compound	case	theory	remark	vertical IP [eV]	adiabatic ionization energy [eV]	electron affinity (vertical) [eV]	adiabatic EA with the anion optimized to a complex of weakly interacting fragments [eV]
gaseous CoCl2(OMe2)	name: dichloro(dimethyl ether)cobalt	r2SCAN-D4//ωB97X-D3(BJ)	not checked against measurements	8.76	8.33	1.52	1.93